Formula & Symmetry & Case & Method & Remark & E$_{surf}$ [J m⁻²] \\
\hline
indium(II) telluride & I4/mcm & (1 0 1) facet, thickness t = 8.1 Å & MS2 & doubtful: it includes the strain energy of another functional's geometry & 0.42 \\
Li$_{2}$BaAs$_{2}$ (lithium barium arsenide) & I4/mmm & (1 0 0) facet, thickness t = 13.5 Å & WC & doubtful: it includes the strain energy of another functional's geometry & 0.86 \\
Y$_{2}$InN (yttrium indium nitride) & Cmcm & (1 1 0) facet, thickness t = 10.3 Å & DFT-HSE06 & doubtful: it includes the strain energy of another functional's geometry & 1.30 \\
LiTaRuSi (lithium tantalum ruthenium silicide) & F-43m & (1 1 0) facet, thickness t = 14.8 Å & r2SCAN-L & doubtful: it includes the strain energy of another functional's geometry & 2.11 \\
Mg2Rh6C & Fm-3m & (111) surface, 18.1 Å film & DFT-HSE06 & doubtful: it includes the strain energy of another functional's geometry & 1.94 \\
YSc$_{2}$Ir$_{3}$ intermetallic & P4/mmm & (1 0 1) facet, thickness t = 12.3 Å & DFT (LDA) & doubtful: it includes the strain energy of another functional's geometry & 2.58 \\
BaMgZnGa$_{2}$ intermetallic & I-4m2 & (1 0 0) facet, thickness t = 6.8 Å & DFT-r2SCAN & - & 0.87 \\
CaAuAs (calcium gold arsenide) & P-6m2 & (11-20) facet, thickness t = 15.2 Å & DFT-r2SCAN & - & 0.84 \\
CoPt$_{2}$Ni$_{3}$ intermetallic & Cm & (0 1 0) facet, thickness t = 3.9 Å & DFT-r2SCAN & - & 2.22 \\
BaIr$_{2}$B$_{2}$ (barium iridium boride) & I4/mmm & (1 0 1) facet, thickness t = 3.7 Å & PET-OMat-S (machine-learned potential) & - & 1.38 \\
Cl$_{3}$Li$_{6}$N & P-3m1 & (11-20) facet, thickness t = 3.6 Å & DFT-HSE06 & - & 0.31 \\
YScInN3 & P4/nmm & (100) surface, 9.9 Å film & DFT-r2SCAN & - & 2.11 \\
YSc$_{2}$Pd$_{4}$Zn intermetallic & R-3m & (11-20) facet, thickness t = 11.4 Å & HISS & doubtful: it includes the strain energy of another functional's geometry & 1.22 \\
Ni2AuSn2Sb2 & R-3m & (10-11) surface, 7.3 Å film & SevenNet-0 (machine-learned potential) & - & 0.37 \\
C$_{2}$MoN$_{2}$Zr$_{3}$ & Cm & (0 1 0) facet, thickness t = 4.8 Å & DFT-r2SCAN & - & 2.85 \\
Sc5Al3 & P4/mmm & (110) surface, 4.4 Å film & DFT-HSE06 & doubtful: it includes the strain energy of another functional's geometry & 1.27 \\